Simulation summary

Calculations on the reaction [C4H12NSi]* + Ru(cymene)(chd) → [C4H12NSi]Ru(cymene)* + chd (Ru(cymene)(chd) = (1,3-cyclohexadiene)(p-cymene)ruthenium) at a full inhibitor layer of bis(dimethylamino)dimethylsilane (bound by SiMe2(NMe2)2 + H* → SiC4H12N* + C2H7N; 0.7 per nm²) on methylated amorphous SiO<sub>2</sub> with 2.8 Si-CH<sub>3</sub>/nm² and 1.4 OH/nm² (model of SiOCH) (1.45 nm² slab cell, gas phase at 10 Pa) with transition-state theory on rev-vdW-DF2//r2SCAN+rVV10 (remark: not checked against measurements; from a constrained structure, not a true saddle; one patch of a glass that a learned potential made; the products lie above the transition state; the slab may have a lower form; the top may be a constrained point on the way into the layer; with estimated vibrations) yield a log10 of the rate constant from the adsorbed state in s⁻¹ at 250 °C of -10.5.
With transition-state theory on rev-vdW-DF2//r2SCAN+rVV10, we obtain for the reaction Hhfac → C5HF6O2* + H* (by C-H scission; Hhfac = hexafluoroacetylacetone (enol)) on bare W(110) (1.13 nm² cell, gas at 10 Pa) (remark: this method missed its lab check on sticking probabilities; with estimated vibrations) a log10 of the rate constant from the adsorbed state in s⁻¹ at 250 °C of 3.5.
Calculations on the reaction N-[C4H8O]* + Hf(NMe2)4 → N-Hf(NMe2)3* + [C4H8O]NMe2* (Hf(NMe2)4 = tetrakis(dimethylamido)hafnium) at a full inhibitor layer of butanal (bound by butanal → C4H8O*; 0.9 per nm²) on amorphous Si<sub>3</sub>N<sub>4</sub> with 4.3 NH<sub>2</sub> and 4.3 NH per 100 Å² of surface (1.16 nm² slab cell, gas phase at 10 Pa) with transition-state theory on optB88-vdW//r2SCAN+rVV10 (remark: not checked against measurements; its edge-sharing tetrahedra may be unusually reactive; one patch of a glass that a learned potential made; the slab has a lower form; with estimated vibrations) yield a log10 of the rate constant from the adsorbed state in s⁻¹ at 250 °C of -7.8.
Calculations on the reaction MoCl5 → MoCl4* + Cl* at a full inhibitor layer of hexanethiol (bound by HexSH + OH* → C6H13S* + H2O; 4.5 per nm²), less one molecule per cell, on a-Al<sub>2</sub>O<sub>3</sub> (7.2 OH/nm²) (1.11 nm² slab cell, gas phase at 10 Pa) with transition-state theory on rev-vdW-DF2//r2SCAN+rVV10 (remark: not checked against measurements; one patch of a glass that a learned potential made; the slab has a lower form; the top may be a constrained point on the way into the layer; with estimated vibrations) yield a log10 of the rate constant from the adsorbed state in s⁻¹ at 400 °C of 4.3.
With transition-state theory on optB88-vdW//r2SCAN+rVV10, we obtain for the reaction [CHO2]* + Ru(tmm)(CO)3 → [CHO2]Ru(tmm)(CO)2* + CO (Ru(tmm)(CO)3 = tricarbonyl(trimethylenemethane)ruthenium) at a full inhibitor layer of HCOOH (bound by HCOOH → CHO2* + ½ H2; 7.6 per nm²), less one molecule per cell, on clean (0001) surface of ruthenium (1.57 nm² slab cell, gas phase at 10 Pa) (remark: not checked against measurements; from a constrained structure, not a true saddle; with estimated vibrations) a log10 of the rate constant from the adsorbed state in s⁻¹ at 250 °C of -12.0.
Calculations on the reaction [C5H7O2]* + Hf(NEtMe)4 → NEtMe* + [C5H7O2]Hf(NEtMe)3* (Hf(NEtMe)4 = tetrakis(ethylmethylamido)hafnium) at a full inhibitor layer of acetylacetone (enol) (bound by Hacac + OH* → C5H7O2* + H2O; 3.3 per nm²) on amorphous HfO2 with 6.7 OH per nm² (1.19 nm² cell, gas at 10 Pa) with transition-state theory on HSE06-D3(BJ)//r2SCAN+rVV10 (remark: not checked against measurements; a higher saddle may lie on the way; an unconfirmed saddle; crowded by its periodic images; one patch of a glass that a learned potential made; with estimated vibrations) yield a log10 of the rate constant from the adsorbed state in s⁻¹ at 250 °C of -16.1.